First-principles data

r2SCAN molecular dynamics predicts that the recoil ejection of Si from the surface of pristine (100)-oriented Si$_{0.5}$Ge$_{0.5}$ surface with p(2×2)-ordered asymmetric dimers (kick 25° from the outward normal at a random open azimuth to the Si atom, which has 3 Si-Ge bonds to the surface and lies 0.88 Å below the highest atom, 1.22 nm² cell at 0 K, one trajectory after a recoil of 6.818 eV) has an attractive force drawing Si back to the surface after 9.34 fs of 1.92 eV/Å, an attractive force drawing Si back to the surface after 18.02 fs of 1.54 eV/Å, an attractive force drawing Si back to the surface after 27.41 fs of 1.86 eV/Å, an attractive force drawing Si back to the surface after 37.96 fs of 2.36 eV/Å, an attractive force drawing Si back to the surface after 50.81 fs of 1.74 eV/Å and an attractive force drawing Si back to the surface after 69.84 fs of 0.86 eV/Å.
r2SCAN molecular dynamics gives the recoil ejection of Si from the surface of Si(100)-(2×1), with one H on each dimer atom (kick along the outward normal to the Si atom, which has 4 Si-Si bonds to the surface and lies 2.61 Å below the highest atom, 1.18 nm² cell at 0 K, one trajectory after a recoil of 12.36 eV) an attractive force drawing Si back to the surface after 5.97 fs of 5.20 eV/Å, an attractive force drawing Si back to the surface after 12.64 fs of 4.56 eV/Å, an attractive force drawing Si back to the surface after 18.95 fs of 2.65 eV/Å, an attractive force drawing Si back to the surface after 27.7 fs of 1.66 eV/Å, an attractive force drawing Si back to the surface after 36.4 fs of 1.42 eV/Å and an attractive force drawing Si back to the surface after 46.03 fs of 1.77 eV/Å.
r2SCAN molecular dynamics predicts that the recoil ejection of Si from the surface of bare α-quartz SiO2(0001), closed by siloxane bridges (26.31 eV Si recoil perpendicular to and away from the surface, site 0.63 Å below the outermost atom, 4 Si–O surface bonds, cell area 1.44 nm², 0 K, one run) has an attractive force drawing Si back to the surface after 37.79 fs of 3.06 eV/Å, an attractive force drawing Si back to the surface after 48.19 fs of 1.92 eV/Å, an attractive force drawing Si back to the surface after 58.22 fs of 1.43 eV/Å, an attractive force drawing Si back to the surface after 71.94 fs of 0.60 eV/Å and an attractive force drawing Si back to the surface after 84.36 fs of 0.35 eV/Å.